Relaxed structures from a DFT study of interstitial Pd at the 30° Shockley partial in Ge (Fd-3m)

They can include metastable forms and reference structures, such as a clean host or a free molecule. Learned potentials proposed many of the starting structures, and made any amorphous part.

The defect in the perfect supercell (Ge576Pd, charge +2), relaxed in r2SCAN:
577
Lattice="20.8635 -19.6703 0 20.8635 19.6703 0 0 0 16.0607" pbc="T T T"
Ge 25.486 -10.671 -0.001
Ge 27.723 -7.431 0.007
Pd 32.454 -6.671 0.001
Ge 14.014 12.269 0.014
Ge 19.71 -16.387 2.004
Ge 19.705 -13.931 2.005
Ge 26.654 -13.942 2.006
Ge 15.07 -13.112 2.003
Ge 22.024 -13.113 2.005
Ge 15.068 -10.655 2.004
Ge 22.02 -10.657 2.006
Ge 28.971 -10.675 2.015
Ge 10.434 -9.833 2.003
Ge 17.387 -9.834 2.004
Ge 24.338 -9.836 2.006
Ge 10.434 -7.376 2.004
Ge 17.384 -7.378 2.005
Ge 24.32 -7.378 2.014
Ge 12.751 -6.556 2.003
Ge 19.702 -6.557 2.004
Ge 26.634 -6.554 2.022
Ge 5.798 -4.098 2.004
Ge 12.751 -4.099 2.004
Ge 19.704 -4.1 2.005
Ge 26.653 -4.095 2.006
Ge 33.64 -4.089 2.038
Ge 8.117 -3.277 2.003
Ge 15.069 -3.279 2.003
Ge 22.021 -3.277 2.004
Ge 28.966 -3.256 2.006
Ge 35.948 -3.252 2.011
Ge 1.162 -0.819 2.005
Ge 8.115 -0.821 2.005
Ge 15.069 -0.822 2.005
Ge 22.023 -0.82 2.005
Ge 28.974 -0.803 2.007
Ge 35.942 -0.801 2.005
Ge 3.481 -0.001 2.004
Ge 10.434 -0.001 2.003
Ge 17.388 -0.003 2.003
Ge 24.341 0.003 2.003
Ge 31.3 -0.002 1.997
Ge 38.26 0.012 2.004
Ge 3.477 2.456 2.005
Ge 10.433 2.455 2.005
Ge 17.389 2.454 2.005
Ge 24.342 2.46 2.004
Ge 31.298 2.457 2.001
Ge 38.255 2.467 2.005
Ge 5.796 3.273 2.005
Ge 12.751 3.278 2.002
Ge 19.706 3.278 2.003
Ge 26.659 3.284 2.002
Ge 33.616 3.282 2.002
Ge 12.75 5.736 2.002
Ge 19.708 5.735 2.005
Ge 26.661 5.741 2.004
Ge 33.615 5.739 2.004
Ge 8.111 6.542 2.006
Ge 15.074 6.542 2.007
Ge 22.025 6.558 2.002
Ge 28.98 6.56 2.002
Ge 15.081 8.995 2.005
Ge 22.027 9.015 2.004
Ge 28.98 9.017 2.004
Ge 10.424 9.823 2.02
Ge 17.393 9.836 2.002
Ge 24.344 9.838 2.002
Ge 17.401 12.295 2.006
Ge 24.346 12.295 2.004
Ge 19.719 13.117 2.005
Ge 26.664 13.116 2.002
Ge 19.71 15.574 2.005
Ge 22.029 16.395 2.003
Ge 31.25 -7.406 2.084
Ge 33.708 -6.543 2.129
Ge 20.865 -17.21 4.013
Ge 23.185 -16.392 4.012
Ge 16.228 -13.93 4.012
Ge 23.181 -13.934 4.013
Ge 18.547 -13.111 4.012
Ge 25.501 -13.114 4.013
Ge 11.592 -10.654 4.011
Ge 18.544 -10.655 4.013
Ge 25.497 -10.656 4.015
Ge 13.911 -9.834 4.011
Ge 20.863 -9.835 4.013
Ge 27.817 -9.835 4.015
Ge 13.909 -7.377 4.012
Ge 20.854 -7.378 4.016
Ge 27.807 -7.377 4.022
Ge 9.276 -6.555 4.01
Ge 16.227 -6.557 4.011
Ge 23.169 -6.555 4.018
Ge 30.115 -6.517 4.041
Ge 9.274 -4.098 4.012
Ge 16.227 -4.1 4.012
Ge 23.178 -4.098 4.014
Ge 30.136 -4.067 4.013
Ge 37.098 -4.095 4.016
Ge 4.641 -3.277 4.011
Ge 11.593 -3.278 4.011
Ge 18.546 -3.28 4.011
Ge 25.496 -3.276 4.013
Ge 32.459 -3.256 4.021
Ge 4.638 -0.821 4.013
Ge 11.592 -0.822 4.012
Ge 18.547 -0.823 4.012
Ge 25.499 -0.818 4.013
Ge 32.455 -0.803 4.017
Ge 39.413 -0.817 4.013
Ge 0.005 0.003 4.012
Ge 6.957 -0.002 4.012
Ge 13.91 0 4.01
Ge 20.864 0.001 4.01
Ge 27.815 0.012 4.013
Ge 34.777 0.01 4.012
Ge 6.955 2.454 4.013
Ge 13.91 2.457 4.011
Ge 20.866 2.458 4.012
Ge 27.817 2.467 4.013
Ge 34.775 2.466 4.013
Ge 9.274 3.271 4.013
Ge 16.231 3.271 4.012
Ge 23.183 3.28 4.01
Ge 30.139 3.28 4.008
Ge 37.094 3.284 4.011
Ge 9.273 5.726 4.015
Ge 16.233 5.726 4.016
Ge 23.185 5.738 4.011
Ge 30.139 5.738 4.01
Ge 11.593 6.541 4.016
Ge 18.549 6.556 4.01
Ge 25.502 6.561 4.009
Ge 32.457 6.56 4.01
Ge 11.588 8.994 4.022
Ge 18.551 9.014 4.012
Ge 25.503 9.018 4.011
Ge 13.915 9.791 4.016
Ge 20.869 9.836 4.01
Ge 27.821 9.838 4.009
Ge 20.874 12.293 4.014
Ge 27.822 12.295 4.011
Ge 16.252 13.116 4.017
Ge 23.191 13.117 4.011
Ge 23.186 15.573 4.012
Ge 18.554 16.395 4.013
Ge 13.954 12.238 4.094
Ge 19.707 -16.39 6.019
Ge 19.705 -13.933 6.02
Ge 26.659 -13.935 6.021
Ge 15.07 -13.11 6.019
Ge 22.024 -13.113 6.02
Ge 15.068 -10.654 6.02
Ge 22.02 -10.657 6.021
Ge 28.976 -10.658 6.022
Ge 10.434 -9.832 6.017
Ge 17.387 -9.834 6.019
Ge 24.339 -9.835 6.021
Ge 10.434 -7.376 6.019
Ge 17.382 -7.377 6.021
Ge 24.332 -7.378 6.024
Ge 31.293 -7.377 6.024
Ge 12.751 -6.556 6.018
Ge 19.699 -6.556 6.021
Ge 26.649 -6.554 6.025
Ge 33.611 -6.554 6.038
Ge 5.799 -4.098 6.019
Ge 12.75 -4.099 6.019
Ge 19.703 -4.1 6.021
Ge 26.657 -4.096 6.021
Ge 33.618 -4.095 6.022
Ge 8.117 -3.278 6.018
Ge 15.069 -3.279 6.018
Ge 22.02 -3.276 6.019
Ge 28.974 -3.264 6.022
Ge 35.937 -3.274 6.02
Ge 1.163 -0.818 6.02
Ge 8.115 -0.822 6.02
Ge 15.069 -0.822 6.019
Ge 22.022 -0.819 6.02
Ge 28.976 -0.808 6.022
Ge 35.935 -0.816 6.019
Ge 3.482 0.001 6.019
Ge 10.434 -0.003 6.019
Ge 17.388 -0.004 6.018
Ge 24.34 0.003 6.018
Ge 31.295 0.012 6.022
Ge 38.254 0.003 6.019
Ge 3.479 2.458 6.02
Ge 10.433 2.453 6.022
Ge 17.39 2.451 6.02
Ge 24.342 2.461 6.019
Ge 31.296 2.467 6.022
Ge 38.252 2.461 6.019
Ge 5.798 3.277 6.019
Ge 12.753 3.271 6.021
Ge 19.706 3.278 6.017
Ge 26.658 3.287 6.018
Ge 33.616 3.285 6.019
Ge 12.754 5.726 6.025
Ge 19.709 5.735 6.019
Ge 26.66 5.743 6.019
Ge 33.614 5.741 6.02
Ge 15.074 6.542 6.024
Ge 8.115 6.554 6.02
Ge 22.026 6.557 6.017
Ge 28.979 6.561 6.016
Ge 15.078 8.996 6.031
Ge 22.028 9.014 6.019
Ge 28.979 9.018 6.018
Ge 10.431 9.835 6.02
Ge 17.393 9.833 6.019
Ge 24.345 9.838 6.017
Ge 17.405 12.291 6.027
Ge 24.348 12.294 6.019
Ge 19.72 13.117 6.02
Ge 26.666 13.115 6.017
Ge 19.712 15.573 6.021
Ge 22.03 16.395 6.019
Ge 20.866 -17.211 8.027
Ge 23.185 -16.391 8.027
Ge 16.228 -13.932 8.027
Ge 23.182 -13.934 8.028
Ge 18.547 -13.112 8.027
Ge 25.501 -13.114 8.027
Ge 11.592 -10.652 8.027
Ge 18.544 -10.655 8.027
Ge 25.499 -10.657 8.028
Ge 13.911 -9.833 8.026
Ge 20.863 -9.835 8.027
Ge 27.817 -9.835 8.027
Ge 13.907 -7.376 8.028
Ge 20.857 -7.378 8.029
Ge 27.813 -7.377 8.03
Ge 9.277 -6.556 8.025
Ge 16.225 -6.555 8.027
Ge 23.174 -6.554 8.027
Ge 30.132 -6.554 8.023
Ge 9.274 -4.099 8.027
Ge 16.226 -4.099 8.028
Ge 23.18 -4.098 8.028
Ge 30.137 -4.095 8.027
Ge 37.097 -4.097 8.027
Ge 4.642 -3.276 8.026
Ge 11.593 -3.28 8.026
Ge 18.544 -3.279 8.026
Ge 25.498 -3.274 8.025
Ge 32.456 -3.275 8.025
Ge 4.639 -0.82 8.027
Ge 11.592 -0.824 8.028
Ge 18.546 -0.823 8.028
Ge 25.499 -0.816 8.027
Ge 32.456 -0.816 8.027
Ge 39.413 -0.818 8.027
Ge 0.005 0.003 8.026
Ge 6.958 0 8.027
Ge 13.911 -0.006 8.026
Ge 20.863 0.001 8.026
Ge 27.815 0.013 8.024
Ge 34.775 0.005 8.025
Ge 13.912 2.45 8.028
Ge 6.956 2.457 8.028
Ge 20.865 2.458 8.027
Ge 27.817 2.469 8.027
Ge 34.774 2.462 8.027
Ge 9.275 3.276 8.027
Ge 16.232 3.267 8.026
Ge 23.183 3.28 8.025
Ge 30.136 3.289 8.025
Ge 37.093 3.281 8.026
Ge 9.274 5.734 8.028
Ge 16.236 5.722 8.029
Ge 23.185 5.737 8.027
Ge 30.136 5.744 8.027
Ge 11.593 6.554 8.027
Ge 18.55 6.553 8.025
Ge 25.502 6.562 8.025
Ge 32.456 6.562 8.025
Ge 11.592 9.013 8.029
Ge 18.552 9.011 8.028
Ge 25.503 9.018 8.027
Ge 13.912 9.832 8.027
Ge 20.87 9.835 8.025
Ge 27.822 9.837 8.025
Ge 13.919 12.291 8.033
Ge 20.878 12.292 8.027
Ge 27.823 12.294 8.027
Ge 16.237 13.116 8.024
Ge 23.193 13.117 8.025
Ge 23.188 15.573 8.027
Ge 18.552 16.395 8.026
Ge 19.708 -16.39 10.034
Ge 19.705 -13.933 10.035
Ge 26.66 -13.935 10.035
Ge 15.07 -13.11 10.033
Ge 22.024 -13.114 10.034
Ge 15.068 -10.654 10.034
Ge 22.021 -10.657 10.035
Ge 28.977 -10.658 10.034
Ge 10.434 -9.833 10.034
Ge 17.387 -9.834 10.034
Ge 24.34 -9.835 10.033
Ge 10.433 -7.376 10.035
Ge 17.382 -7.377 10.035
Ge 24.332 -7.378 10.034
Ge 31.295 -7.376 10.025
Ge 12.75 -6.556 10.034
Ge 19.7 -6.556 10.033
Ge 26.649 -6.553 10.03
Ge 33.614 -6.554 10.024
Ge 5.799 -4.098 10.034
Ge 12.75 -4.1 10.036
Ge 19.703 -4.1 10.035
Ge 26.657 -4.096 10.035
Ge 33.618 -4.095 10.033
Ge 8.117 -3.278 10.034
Ge 15.068 -3.279 10.035
Ge 22.02 -3.276 10.033
Ge 28.973 -3.263 10.025
Ge 35.938 -3.273 10.031
Ge 1.163 -0.818 10.034
Ge 8.115 -0.822 10.035
Ge 15.069 -0.823 10.037
Ge 22.022 -0.819 10.035
Ge 28.975 -0.807 10.031
Ge 35.935 -0.815 10.034
Ge 3.482 0.001 10.034
Ge 10.434 -0.003 10.034
Ge 17.388 -0.005 10.034
Ge 24.34 0.003 10.033
Ge 31.295 0.013 10.028
Ge 38.254 0.004 10.033
Ge 3.479 2.458 10.035
Ge 10.433 2.454 10.035
Ge 17.39 2.451 10.036
Ge 24.342 2.461 10.035
Ge 31.296 2.468 10.031
Ge 38.252 2.461 10.034
Ge 5.798 3.278 10.034
Ge 12.753 3.272 10.032
Ge 19.706 3.277 10.034
Ge 26.658 3.288 10.032
Ge 33.616 3.285 10.032
Ge 12.754 5.727 10.033
Ge 19.709 5.735 10.036
Ge 26.66 5.743 10.034
Ge 33.615 5.741 10.034
Ge 15.074 6.543 10.03
Ge 8.116 6.554 10.035
Ge 22.026 6.557 10.033
Ge 28.979 6.561 10.034
Ge 15.078 8.998 10.028
Ge 22.028 9.014 10.035
Ge 28.979 9.017 10.036
Ge 10.432 9.835 10.033
Ge 17.393 9.834 10.032
Ge 24.345 9.838 10.033
Ge 17.405 12.292 10.027
Ge 24.349 12.294 10.034
Ge 19.721 13.116 10.029
Ge 26.666 13.115 10.032
Ge 19.713 15.573 10.033
Ge 22.03 16.395 10.033
Ge 20.866 -17.21 12.042
Ge 23.185 -16.392 12.041
Ge 16.229 -13.93 12.041
Ge 23.182 -13.934 12.042
Ge 18.548 -13.111 12.041
Ge 25.502 -13.114 12.041
Ge 11.592 -10.654 12.042
Ge 18.544 -10.655 12.042
Ge 25.498 -10.656 12.042
Ge 13.911 -9.834 12.041
Ge 20.864 -9.835 12.041
Ge 27.818 -9.834 12.039
Ge 13.908 -7.377 12.043
Ge 20.856 -7.378 12.042
Ge 27.809 -7.376 12.038
Ge 9.275 -6.555 12.041
Ge 16.226 -6.557 12.042
Ge 23.172 -6.555 12.037
Ge 30.116 -6.514 11.996
Ge 9.274 -4.098 12.043
Ge 16.227 -4.1 12.043
Ge 23.178 -4.098 12.041
Ge 30.135 -4.065 12.039
Ge 37.099 -4.095 12.038
Ge 4.641 -3.277 12.041
Ge 11.592 -3.278 12.042
Ge 18.545 -3.28 12.042
Ge 25.496 -3.276 12.039
Ge 32.458 -3.252 12.027
Ge 4.639 -0.821 12.042
Ge 11.592 -0.822 12.043
Ge 18.546 -0.823 12.043
Ge 25.499 -0.817 12.042
Ge 32.455 -0.8 12.036
Ge 39.413 -0.817 12.041
Ge 0.005 0.003 12.041
Ge 6.958 -0.001 12.041
Ge 13.91 0 12.043
Ge 20.863 0 12.041
Ge 27.815 0.013 12.036
Ge 34.777 0.012 12.038
Ge 6.955 2.455 12.042
Ge 13.91 2.457 12.044
Ge 20.865 2.457 12.043
Ge 27.817 2.468 12.04
Ge 34.775 2.467 12.04
Ge 9.274 3.272 12.041
Ge 16.23 3.272 12.04
Ge 23.183 3.28 12.041
Ge 30.139 3.28 12.042
Ge 37.095 3.284 12.04
Ge 9.273 5.728 12.042
Ge 16.233 5.727 12.041
Ge 23.184 5.737 12.043
Ge 30.138 5.738 12.043
Ge 11.593 6.543 12.038
Ge 18.549 6.556 12.041
Ge 25.501 6.561 12.041
Ge 32.457 6.56 12.041
Ge 11.587 8.996 12.037
Ge 18.552 9.014 12.042
Ge 25.502 9.018 12.043
Ge 13.915 9.793 12.038
Ge 20.869 9.836 12.04
Ge 27.821 9.838 12.041
Ge 13.954 12.241 11.981
Ge 20.877 12.293 12.038
Ge 27.821 12.295 12.043
Ge 16.254 13.116 12.032
Ge 23.193 13.117 12.038
Ge 23.186 15.573 12.042
Ge 18.555 16.395 12.038
Ge 33.688 -6.538 13.928
Ge 19.71 -16.387 14.049
Ge 19.705 -13.931 14.05
Ge 26.655 -13.942 14.05
Ge 15.07 -13.111 14.049
Ge 22.025 -13.113 14.049
Ge 28.972 -10.675 14.043
Ge 10.434 -9.833 14.049
Ge 17.387 -9.834 14.049
Ge 24.34 -9.836 14.048
Ge 10.433 -7.376 14.05
Ge 24.324 -7.379 14.046
Ge 31.232 -7.402 13.97
Ge 12.751 -6.556 14.049
Ge 19.702 -6.557 14.049
Ge 26.642 -6.555 14.037
Ge 5.798 -4.098 14.05
Ge 26.654 -4.096 14.05
Ge 33.637 -4.086 14.016
Ge 8.116 -3.277 14.049
Ge 15.068 -3.279 14.049
Ge 22.021 -3.277 14.049
Ge 28.965 -3.252 14.041
Ge 35.949 -3.253 14.039
Ge 1.162 -0.819 14.049
Ge 28.974 -0.8 14.044
Ge 35.941 -0.801 14.047
Ge 3.481 0 14.049
Ge 10.434 -0.001 14.05
Ge 17.387 -0.003 14.049
Ge 24.341 0.003 14.048
Ge 38.26 0.012 14.047
Ge 3.477 2.456 14.05
Ge 24.342 2.46 14.05
Ge 38.255 2.466 14.049
Ge 5.796 3.273 14.049
Ge 19.706 3.278 14.048
Ge 26.659 3.284 14.047
Ge 33.616 3.282 14.048
Ge 26.66 5.741 14.05
Ge 33.615 5.739 14.05
Ge 8.11 6.543 14.049
Ge 15.074 6.543 14.047
Ge 22.025 6.558 14.048
Ge 28.979 6.56 14.048
Ge 22.027 9.015 14.05
Ge 28.979 9.017 14.05
Ge 10.422 9.824 14.033
Ge 17.393 9.835 14.048
Ge 24.344 9.838 14.048
Ge 17.408 12.294 14.043
Ge 24.346 12.295 14.05
Ge 19.723 13.116 14.043
Ge 26.664 13.116 14.049
Ge 19.711 15.574 14.049
Ge 22.029 16.395 14.048
Ge 15.068 -10.655 14.05
Ge 22.02 -10.657 14.05
Ge 17.384 -7.378 14.051
Ge 12.75 -4.099 14.05
Ge 19.704 -4.1 14.05
Ge 8.115 -0.821 14.05
Ge 15.069 -0.822 14.051
Ge 22.023 -0.82 14.05
Ge 31.3 -0.001 14.054
Ge 10.433 2.456 14.051
Ge 17.389 2.453 14.05
Ge 31.299 2.458 14.052
Ge 12.751 3.279 14.051
Ge 12.751 5.737 14.054
Ge 19.707 5.735 14.051
Ge 15.081 8.996 14.053
Ge 29.983 -6.544 16.04
Ge 16.284 13.155 16.048
Ge 20.865 -17.209 16.058
Ge 23.184 -16.394 16.057
Ge 16.227 -13.934 16.057
Ge 23.177 -13.939 16.058
Ge 18.547 -13.113 16.057
Ge 25.495 -13.125 16.057
Ge 11.592 -10.654 16.057
Ge 18.544 -10.656 16.058
Ge 27.812 -9.878 16.057
Ge 13.911 -9.834 16.056
Ge 20.864 -9.836 16.057
Ge 13.909 -7.377 16.058
Ge 20.858 -7.379 16.058
Ge 9.275 -6.555 16.056
Ge 16.227 -6.556 16.057
Ge 23.176 -6.556 16.057
Ge 9.274 -4.099 16.058
Ge 16.227 -4.099 16.058
Ge 23.179 -4.098 16.058
Ge 30.096 -4.089 16.054
Ge 37.098 -4.065 16.058
Ge 4.641 -3.276 16.056
Ge 11.592 -3.279 16.057
Ge 18.545 -3.279 16.056
Ge 25.496 -3.275 16.056
Ge 32.457 -3.331 16.055
Ge 32.456 -0.853 16.058
Ge 4.639 -0.819 16.058
Ge 11.592 -0.822 16.058
Ge 18.547 -0.823 16.058
Ge 25.5 -0.817 16.057
Ge 39.416 -0.809 16.057
Ge 0.008 0.005 16.056
Ge 6.958 0.001 16.057
Ge 13.91 -0.002 16.057
Ge 20.864 0 16.056
Ge 27.817 0.01 16.055
Ge 34.77 -0.002 16.056
Ge 6.957 2.458 16.058
Ge 13.911 2.455 16.058
Ge 20.865 2.458 16.058
Ge 27.818 2.466 16.057
Ge 34.771 2.457 16.057
Ge 9.277 3.279 16.057
Ge 16.23 3.272 16.057
Ge 23.183 3.28 16.056
Ge 30.138 3.282 16.056
Ge 37.092 3.279 16.056
Ge 9.277 5.737 16.059
Ge 16.232 5.727 16.059
Ge 23.184 5.737 16.058
Ge 30.138 5.739 16.057
Ge 11.593 6.576 16.057
Ge 18.548 6.555 16.056
Ge 25.502 6.561 16.056
Ge 32.457 6.56 16.056
Ge 11.592 9.042 16.059
Ge 18.551 9.013 16.058
Ge 25.503 9.017 16.057
Ge 13.932 9.825 16.058
Ge 20.869 9.837 16.056
Ge 27.821 9.838 16.056
Ge 20.872 12.294 16.057
Ge 27.821 12.294 16.057
Ge 23.189 13.117 16.056
Ge 23.186 15.574 16.057
Ge 18.559 16.405 16.055
